Compound	Symmetry	Theory	Result
Ni8Cu3Ga4Sn2Ge2	Pm	DFT-r2SCAN	shear modulus 65 GPa; modulus of elasticity in tension 171 GPa
Al2 Ni9 O12(112)	C2/m, no. 12	r2SCAN+U	IP 5.73 eV
Eu2 H6 Ru1	Fm-3m, no. 225	DFT-HSE06	calculated min. direct gap 1.83 eV
As8 Co1 Os3	C2/m, no. 12	DFT-r2SCAN	V/N 16.8 Å^3/atom